First-principles data

| Formula | Symmetry | Theory | Remark | ΔE_mix vs. R-3 SrBiO3 and R-3 CaBiO3 [meV atom⁻¹] |
|---|---|---|---|---|
| Bi2CaO6Sr | R3, No. 146 | r2SCAN meta-GGA | doubtful: the cell and its end members may not have kept one structure | -1.886 |